Calculated properties

| crystal | system | functional | remark | transition level above valence band (-1/-2) [eV] | transition level below conduction band (-1/-2) [eV] |
|---|---|---|---|---|---|
| baddeleyite-type hafnium(IV) oxide | Si_Hf-W_Hf, net spin 1 μB at charge -1 and 2 μB at charge -2, in a metastable form at charge -2 | DD-r2SCAN | may be a broken-symmetry spin state | 5.69 | 0.89 |